According to PBEsol, η-AuSn4 (Ccce) (-0.8% uniaxial strain along [100]) (remark: without LO-TO splitting) has a highest zone-center phonon frequency of 141 cm⁻¹.